Computed values

| compound | symmetry | case | functional | remark | result | measured |
|---|---|---|---|---|---|---|
| monoclinic Au2Ag2In | C2/c | - | PET-OMat-S (machine-learned potential) | - | B0 93 GPa | - |
| orthorhombic Ba3Ga2Ge2 | Immm | biaxial ε∥ = +2.4%, (001) plane | OFR2 | - | theoretical VBM–CBM gap 0.00 eV | - |
| orthorhombic CaGe2Te3 | Immm | - | DFT (r2SCAN) | - | orientationally averaged effective hole mass (harmonic average) 0.108 m0 | - |
| hexagonal CrMoP2 | P-6m2 | P-6m2-ordered, unlike-pair fraction 6% | r2SCAN+rVV10 | doubtful: it includes the strain energy of another functional's geometry | enthalpy of formation -0.53 eV per atom | - |
| Ir2NiCu5 | C2/m | - | PET-OMat-S (machine-learned potential) | without LO-TO splitting | top zone-centre optical mode 253 cm-1 | - |
| body-centered cubic Y | - | at a pressure of 2 GPa | DFT (r2SCAN) | - | B0 45 GPa | Y (P63/mmc) at ambient pressure: bulk modulus = 41 GPa (298 K) |
| rhombohedral MgAlInPbO6 | R3 | - | MACE-MPA-0 (machine-learned potential) | - | B0 155 GPa | - |
| tetragonal Au3InSn2 | P4mm | - | SCAN+rVV10 | - | density of states within about 0.2 eV of the Fermi energy 0.449 states/eV per atom | - |
| hexagonal Lu2AsTe | P6_3/mmc | - | HSE12 | - | theoretical VBM–CBM gap 0.00 eV | - |
| monoclinic Pb3MoO6 | C2/m | biaxial ε∥ = -1%, (001) plane | DFT (r2SCAN) | - | volume per atom 15.4 Å^3/atom | - |
| triclinic C27H22N2O | P-1 | at a pressure of 1 GPa | TASK | - | electron band mass 2.72 m0 | - |
| YScMg6 | P4/mmm | - | DFT-PBEsol | - | density of states within about 0.2 eV of the Fermi energy 0.936 states/eV per atom | - |